HSE06 gives an Ir atom occupying a Zn lattice site (Ir_Zn) in indium gallium zinc oxide [#160] (ordered model, charge +3) (remark: its small supercell probably lowers the symmetry) an Ir self-force constant along the softest principal axis of 35.5 eV/Å², an on-site IFC of Ir (intermediate axis) of 54.4 eV/Å² and an on-site spring constant k_max of iridium in the direction of greatest stiffness of 54.5 eV/Å².